DFT results

HSE06 predicts that Ge_Bi in cubic BiAg4Sb in F-43m (on 1 of 4 sublattice sites) has a near-Fermi-level density of states (DOS, window half-width ≈ 0.4 eV) of 0.350 states/eV per atom.